## L10 VRh
DFT (PBE) results
calculated bandgap: 0.00 eV

## KBaLaI6 (space group Fdd2)
hybrid DFT (HSE06) results
calculated bandgap: 4.59 eV

## CaBr2 (space group C2/c)
r2SCAN+rVV10 results
total (electronic + ionic) dielectric constant: 5.6

## La2Fe2Si2C (space group C2/m)
DFT (r2SCAN) results
formation energy: -0.51 eV per atom

## protoenstatite (MgSiO3)
DFT (r2SCAN) results
calculated smallest direct band-gap energy Eg,dir: 5.55 eV
experiment: MgSiO3 (enstatite, Pbca): band gap = 8.8 eV (300 K, normal-incidence specular reflectance)

## NaCr3O8 (space group C2/m)
DFT (r2SCAN) results
mass density: 3.25 g/cm3
formation energy ΔEcp relative to the most competing phases: -34 meV per atom
cohesive energy Ec: 4.88 eV per atom

## Sr3Fe3O8 (space group Cm)
r2SCAN+U+rVV10 results
formation energy: -2.35 eV per atom

## NaNbB4 (space group Immm)
DFT (PBE) results
volume: 10.1 Å³/atom

## ScZrRu2Ge2 (space group P-62m)
DFT (PBE) results
magnetic moment: 0.00 μB per atom

## MnRuO4 (space group P21/c)
r2SCAN+U results
calculated smallest direct band-gap energy Eg,dir: 0.56 eV

## SnVF8 (space group Imm2)
r2SCAN+rVV10 results
shear modulus G: 19 GPa
elastic modulus: 47 GPa

## WBr2F (space group Cmcm)
r2SCAN+U+rVV10 results
formation energy: -1.19 eV per atom

## RbBa2CuC6 (space group P-6m2)
hybrid DFT (HSE06) results
calculated smallest direct band-gap energy Eg,dir: 3.47 eV
mass density: 2.74 g/cm3

## SiH3Br (space group P21/c)
r2SCAN+rVV10 results
volume: 16.7 Å³/atom

## Sm2BeB2O7 (space group P212121)
hybrid DFT (HSE06) results
formation energy: -3.10 eV per atom

## Tl2AgGaF6 (space group Fm-3m)
DFT (r2SCAN) results
mass density: 7.31 g/cm3
formation energy ΔEcp relative to the most competing phases: -22 meV per atom
cohesive energy Ec: 3.75 eV per atom